gaseous ZrF4(PMe3), name: tetrafluoro(trimethylphosphine)zirconium by r2SCAN-D4//ωB97X-D3(BJ) (remark: not checked against measurements) -> IP_vert 9.41 eV, adiabatic ionisation potential (AIP) 8.16 eV